With LDA, we obtain for tetragonal Zn2SeS [P-4m2, tetragonal] (remark: doubtful: it includes the strain energy of another functional's geometry) a mixing energy relative to ZnSe and ZnS in the F-43m structure of 10.03 meV atom⁻¹. Calculations on Zn3Se2S [Imm2] with Stillinger-Weber (force field) yield a mixing energy relative to ZnSe and ZnS in the F-43m structure of 5.876 meV atom⁻¹. Calculations on orthorhombic Zn3SeS2 [Imm2, orthorhombic] with Stillinger-Weber (force field) yield a mixing energy relative to ZnSe and ZnS in the F-43m structure of 9.646 meV atom⁻¹.